## amorphous multicomponent oxide with In, Ga and Zn cations in a mole ratio of 1:1:4, In atom (bonded to 4 O and 1 H; to 5 O without the defect; 1.90 Å from the defect) at an O vacancy holding one H (charge +1; as H on metal; the missing O was bonded to 2 In and 2 Zn; nearest metals In at 1.9 Å, Zn at 2.0 Å, Zn at 2.2 Å, In at 3.0 Å and Ga at 3.0 Å)
LAK on r2SCAN geometries results
remark: such values missed their lab check, which had only other elements; a learned potential made the glass
C_Q (e²qQ/h) of ¹¹⁵In: 187 MHz

## adsorbed Co monomer on Cu(110) stretched biaxially by 3%
transition-state theory on RPBE with r2SCAN+rVV10's prefactor results
remark: not checked against measurements; the adatom is metastable, as it's lower once it enters or rearranges the surface
Γ_hop per path in the second easiest direction at 25 °C: 4.1e-09 s⁻¹
Γ_hop per path in the second easiest direction at 100 °C: 6.3e-05 s⁻¹
Γ_hop per path in the second easiest direction at 250 °C: 3.8 s⁻¹
Γ_hop per path in the second easiest direction at 400 °C: 1700 s⁻¹